At the r²SCAN+rVV10 level, magnesium- and hafnium-codoped wurtzite GaN, with 16.7% and 16.7% of cation sites occupied, respectively ((0001) film at 0% biaxial strain, one quasi-random Ga32Mg8Hf8N48 cell) shows a mean Born effective charge of nitrogen at right angles to the c axis of -2.69 e and an average Born effective charge of N, ∥ c of -2.87 e.